At the r2SCAN+D4+SOC level, AgZnInTe2Se (P1) shows a calculated bandgap energy of 0.41 eV.